DFT results

With DFT (LDA), we obtain for TiCrSn2O8 in Immm (remark: doubtful: it includes the strain energy of another functional's geometry) a mixing energy relative to CrSnO4 and TiSnO4 in the Cmmm structure of 21.17 meV atom⁻¹.